DFT results

formula; symmetry; case; theory; (001) out-of-plane strain [%]
ZrTaC₂; P4/mmm, #123; +0.8% biaxial strain in the (001) plane; DFT-PBE; -0.299